At the PBE0-D3(BJ)//ωB97X-D3(BJ) level, the gas-phase dissociative electron attachment e⁻ + ZnMe2(SMe2) → ZnMe(SMe2) + CH3⁻ (remark: not checked against measurements) shows a thermochemical threshold energy at 0 K of 3.12 eV.
According to r2SCAN-D4//ωB97X-D3(BJ), the gas-phase dissociative ionization e⁻ + Se(OH)(OEt) → Se(OEt)⁺ + OH + 2 e⁻ (remark: not checked against measurements) has a thermochemical threshold energy at 0 K of 11.22 eV.
At the ωB97M-V//ωB97X-D3(BJ) level, the fragmentation of an isolated ZrCl(OH)2 molecule into ZrCl(OH)⁻ and OH upon electron attachment (remark: not checked against measurements) shows a thermochemical threshold energy at 0 K of 4.63 eV.
According to CCSD(T)//ωB97X-D3(BJ), the gas-phase ion-pair formation e⁻ + SeH(tBu) → SeH⁻ + tBu⁺ + e⁻ (remark: not checked against measurements) has a thermochemical threshold energy at 0 K of 7.25 eV.